First-principles data

[PBEsol + Boltzmann transport with a constant mean free path] CoPtO2 (R-3m), r2SCAN structure (remark: the same calculation in r2SCAN missed its lab check; the mean Hall coefficient's sign depends on the scattering that is assumed; may not be converged; so anisotropic that a polycrystal's value can lie far from the mean; numerically unsure, as it hardly conducts in one direction): ordinary Hall coefficient for B ∥ a and ω_cτ ≪ 1 at 295 K (R_H < 0 for electrons) = -6.85 ×10⁻¹⁰ m³/C, normal Hall coefficient at 295 K in a weak magnetic field parallel to c (negative for n-type conduction) = 0.401 ×10⁻¹⁰ m³/C, direction-averaged ordinary low-field Hall coefficient R_H at 295 K (negative for electrons) = -4.43 ×10⁻¹⁰ m³/C
[transition-state theory on HSE06-D3(BJ)//r²SCAN+rVV10] H-terminated Si(001)-(2×1) under +1.5% in-plane strain, reaction Si2H6(g) + H* → SiH3* + SiH4(g) (exchange with a surface group; the molecule's Si atom gives one of its own H atoms to the leaving group, and takes the surface's) at a surface Si atom, 2.44 nm² cell (remark: not checked against measurements): log10 k_ads→TS (k in s⁻¹) at 800 °C = 3.8, log10 k_ads→TS (k in s⁻¹) at 1000 °C = 5.2
[r2SCAN meta-GGA] pentatungsten trisilicide (No. 140), oxygen displaced off-center from the silicon lattice site, the 4a Si site (remark: not checked against measurements): defect formation energy relative to the lowest-energy O site at the W-rich limit where a native defect becomes spontaneous = 0.00 eV, defect formation energy relative to the lowest-energy O site at the Si-rich limit where a native defect becomes spontaneous = 1.48 eV, formation energy relative to the most stable O site, at the midpoint of the chemical potential range = 0.54 eV
[PW6B95-D3(BJ)//ωB97X-D3(BJ)] reactant-complex minimum on the gas-phase potential energy surface for the silylation AlH(CH3)2 + SiH2Cl2 → AlH(SiHCl2)(CH3) + CH4, singlet (remark: not checked against measurements): H − H(separated reactants) at 298 K = -34.5 kJ/mol
[r²SCAN+rVV10] a free-standing (010) film of 6 cation layers cut from polar orthorhombic (Pca21) HfO2, polar axis c, with 2 HCl taken up on each face per 26 Å² cell (remark: not checked against measurements): effective co-ordination number of cation layer 1, counting inwards from each face and averaging the two = 6.7, effective co-ordination number of cation layer 2, counting inwards from each face and averaging the two = 6.9, effective co-ordination number of cation layer 3, counting inwards from each face and averaging the two = 6.8
[r²SCAN-D4//PBE0-D3(BJ)] gas-phase reaction HI → H + I (remark: not checked against measurements): enthalpy change for the reaction at 298 K = 289.4 kJ/mol
[DFT (PBEsol)] wurtzite Al0.75Sc0.25N with Zn on 18.8% of the cation sites and compensating vacancies on 6.25% of the N sites, stress-free, one quasi-random Al27Sc12Zn9N45 cell, single domain (remark: not checked against measurements): elastic tensor component C11 = 245 GPa, elastic tensor component C12 = 125 GPa, elastic tensor component C13 = 107 GPa, elastic tensor component C33 = 167 GPa, elastic tensor component C44 = 74 GPa
[transition-state theory on r²SCAN+rVV10] clean Cu(111), reaction [C4H9O3P]H* + Hf(OtBu)4 → [C4H9O3P]Hf(OtBu)3* + tBuOH (Hf(OtBu)4 = tetrakis(tert-butoxo)hafnium) at a full inhibitor layer of butylphosphonic acid (bound by BuPO3H2 → PC4H10O3* + ½ H2; 5.4 per nm²), less one molecule per cell,, 1.48 nm² cell, gas at 10 Pa (remark: not checked against measurements; a chelated product may be lower; a higher saddle may lie on the way; a product has no bond to the surface, and might desorb; an unconfirmed saddle; the reference layer relaxed to a lower form; with estimated vibrations): log10 of the reverse rate constant in s⁻¹ at 250 °C = -1.0
[ωB97M-V//ωB97X-D3(BJ)] formation of [InCl2]⁻ together with rearranged [NiPr2]⁺ by electron impact on InCl2(NiPr2)(g) (remark: not checked against measurements): thermochemical threshold at 0 K = 4.24 eV
[r²SCAN+rVV10//rev-vdW-DF2] splitting of surface-bound Si2H6 into 2 surface-bound SiH3 fragments on silicon-terminated NiSi2(111) (remark: not checked against measurements): reaction energy for separately adsorbed reactants and products = -1.28 eV
[r²SCAN+rVV10//rev-vdW-DF2] dissociation step MoO(NH)Cl(ad) → MoOCl(ad) + NH(ad) on β-Mo2N(001) with mixed Mo/N termination (remark: the same calculation in rev-vdW-DF2 missed its lab check): activation energy from the adsorbed reactant = 0.85 eV
[B2GP-PLYP-D3(BJ)//ωB97X-D3(BJ)] gaseous Ir(NH2), name: amidoiridium (remark: not checked against measurements; not a one-electron transition, so may not be a spectrum's first strong band): IP_vert = 8.06 eV